{"compound": "LiV₂F₆", "space_group": "R3", "method": "r²SCAN", "mean atomic volume [Å^3/atom]": 11.6}
{"compound": "Na₉Ba₄O", "space_group": "R3", "method": "r²SCAN", "formation energy per atom [eV/atom]": -0.39}
{"compound": "Hg₂MnI₆", "space_group": "P4₂/nmc", "method": "r²SCAN+U+rVV10", "largest atomic magnetic moment [Bohr magnetons]": 4.51, "magnetization [T]": 0.00, "E(lowest non-FM order) − E(FM) [meV per magnetic atom]": -30}
{"compound": "Tl₂Ba₂CaNi₂O₈", "space_group": "I4/mmm", "method": "r²SCAN", "crystallographic density Dx [g/cc]": 7.40, "energy relative to competing phases [meV/atom]": 116, "cohesive energy Ec [eV/atom]": 4.58, "total density of states (TDOS) at EF [per eV per atom]": 0.18}
{"compound": "CsCaSb", "space_group": "P63/mmc", "method": "GGA-PBE", "formation energy per atom [eV/atom]": -0.62}
{"compound": "BaMg₂As₂", "space_group": "I4/mmm", "method": "r²SCAN+rVV10", "mean sound velocity (Debye average) [km/s]": 2.58, "maximum sound velocity over all directions [km/s]": 5.00, "slowest speed of sound in any crystal direction [km/s]": 1.79, "polycrystalline specific acoustic impedance ρv_L [MRayl]": 18.6, "κ_min (Cahill, 300 K) [W m-1 K-1]": 0.55}
{"compound": "Na4HgF4", "space_group": "I4/mmm", "method": "r²SCAN+rVV10", "formation energy per atom [eV/atom]": -2.58}
{"compound": "LaSmSb", "space_group": "I4/mmm", "method": "r²SCAN", "remark": "4f moments left out", "largest atomic magnetic moment [Bohr magnetons]": 0.12, "magnetization [T]": 0.05, "unsigned degree of spin polarisation at EF [%]": 17, "E(lowest non-FM order) − E(FM) [meV per magnetic atom]": 5}
{"compound": "K₃Li₃P₂", "space_group": "R3̄m", "method": "LAK", "formation energy per atom [eV/atom]": -0.55}
{"compound": "SrSn2As2", "space_group": "R-3m", "method": "r²SCAN", "magnetization M [μB/atom]": 0.00}
{"compound": "Mn₆CuSb₆", "space_group": "P6̄2m", "method": "r²SCAN", "calculated bandgap [eV]": 0.00}
{"compound": "LiMgBN₂", "space_group": "I4̄m2", "method": "HSE06", "Eg (HSE06) [eV]": 3.82}